First-principles data

Q: What does DFT-r2SCAN give for an O atom (bonded to 1 In and 2 Ga; 3.15 Å from the defect) at an O vacancy holding one H (charge +1; as H on metal; the missing O was bonded to 2 Ga and 1 Zn; nearest metals Ga at 1.7 Å, Zn at 1.8 Å, Ga at 2.1 Å, Zn at 3.6 Å and In at 3.6 Å) in amorphous phase of InGaZnO4 (3 K/ps quench) (remark: such values missed their lab check; a learned potential made the glass; includes a lasting rearrangement of the glass)?
A: The C_Q (e²qQ/h) of ¹⁷O is 4.82 MHz and the asymmetry ηQ of the quadrupole coupling tensor is 0.54.

Q: What does HSE06 on r2SCAN geometries give for an O atom (bonded to 1 In, 1 Ga and 2 Zn; to 1 In, 1 Ga and 1 Zn without the defect; 3.52 Å from the defect) at interstitial H (charge +1; as a hydroxyl; nearest metals Zn at 2.4 Å, In at 2.7 Å, In at 2.7 Å, In at 2.7 Å and Ga at 3.4 Å) in amorphous oxide with a metal composition of In:Ga:Zn = 3:1:2 (remark: such values missed their lab check; a learned potential made the glass)?
A: The C_Q (e²qQ/h) of ¹⁷O is 3.11 MHz.

Q: What does DFT-r2SCAN give for an O atom (bonded to 1 In, 1 Ga and 2 Zn at 1.88 to 2.25 Å) in amorphous In-Ga-Zn oxide (In:Ga:Zn = 2:1:1) (defect-free, quenched sample 3) (remark: such values missed their lab check; a learned potential made the glass; the sign means little, as η is near 1)?
A: The C_Q (e²qQ/h) of ¹⁷O is -2.48 MHz and the asymmetry ηQ of the quadrupole coupling tensor is 0.92.

Q: What does DFT-r2SCAN give for an O atom (bonded to 1 In, 1 Ga and 1 Zn; to 2 In, 1 Ga and 1 Zn without the defect; 2.92 Å from the defect) at interstitial H (charge -1; as a hydroxyl; nearest metals Zn at 2.3 Å, Ga at 2.4 Å, Ga at 2.4 Å, In at 2.8 Å and In at 2.9 Å) in amorphous oxide with a metal composition of In:Ga:Zn = 2:2:1 (remark: such values missed their lab check; a learned potential made the glass; it may ionize in a larger cell; metals trap two of the electrons, and in HSE06 such forms are almost never as stable as charge +1)?
A: The C_Q (e²qQ/h) of ¹⁷O is 5.08 MHz and the asymmetry ηQ of the quadrupole coupling tensor is 0.26.